{"compound": "pre-perovskite PbTiO₃", "system": "(2 1 0) face", "method": "DFT-r2SCAN", "surface energy [J/m^2]": 0.47}
{"compound": "Bi₄TeSe₅", "space_group": "P2/m", "system": "(0 0 1) face", "method": "r²SCAN+rVV10", "surface energy [J/m^2]": 0.15}
{"compound": "RbNaCuP", "space_group": "Pmmn", "system": "(010) surface", "method": "DFT-r2SCAN", "surface energy [J/m^2]": 0.13}
{"compound": "Ba₃GaO", "space_group": "Pm3̄m", "method": "DFT-r2SCAN", "G-modulus [GPa]": 17, "Young's modulus [GPa]": 44}
{"compound": "Rb₆K₂Na₃InAl₄F₂₄", "space_group": "Cm", "method": "derived from HSE06, and from the study of self-trapping (r²SCAN, with the carrier's self-interaction removed), with any spin-orbit correction", "calculated energy gap, corrected for any spin-orbit coupling, minus the depth of the self-trapped hole (STH) state measured from the VBM [eV]": 2.03}
{"compound": "LaYO₃", "space_group": "Ibca", "method": "DFT-HSE06", "magnetic moment [μB per atom]": 0.00}
{"compound": "Ti₆PNS₁₃", "space_group": "R3", "method": "HSE06+D3", "formation enthalpy [eV/atom]": -1.19}
{"compound": "Sc3CoPt2", "space_group": "Cmmm", "method": "DFT-r2SCAN", "G-modulus [GPa]": 57, "Young's modulus [GPa]": 150}